We ran PET-OMAD-S (machine-learned potential) on CsHgZn3As3 (space group Pmm2, No. 25) and found that its mean atomic volume is 24 A^3/atom.